First-principles data

We ran DFT (r2SCAN) on an O atom (bonded to 1 In, 1 Ga and 1 Zn; 2.49 Å from the defect) at an O vacancy holding one H (charge +1; as H on metal; the missing O was bonded to 2 In, 1 Ga and 1 Zn; nearest metals Zn at 2.1 Å, Ga at 2.2 Å, In at 2.6 Å, In at 2.7 Å and Ga at 3.3 Å) in a-InGaZnO4 (low density, 4.75 g/cc) (remark: such values missed their lab check; a learned potential made the glass; the sign means little, as η is near 1) and found that its NQCC C_Q for ¹⁷O is 4.66 MHz and its electric-field-gradient (EFG) asymmetry η is 0.98.